Crystal, Case, Method, Remark, Arsenic-75 quadrupolar coupling constant C_Q [MHz], η
zinc-blende GaAs, "pair made of carbon substituting for arsenic and gallium on the arsenic site, charge 0, spin 1/2, about Cs symmetry, nucleus: As with 4 Ga at 2.45 to 2.47 Å, 4.02 Å from the atom with the most spin, mean of 2 alike", hybrid DFT (HSE06), "probably depends on the cell's size; the sign means little, as η is near 1", 18.9, 0.92